{"formula": "the gas-phase protolysis GaFI2 + HI → GaI3 + HF", "xc": "ωB97X-D3(BJ)", "Ga-I distance (new bond in the first product) [Å]": 2.44, "Ga-I Mayer bond order (new bond in the first product)": 1.18, "Hirshfeld charge on the Ga in the first product [e]": 0.32, "H-F distance (new bond in the second product) [Å]": 0.93, "H-F Mayer bond order (new bond in the second product)": 0.97}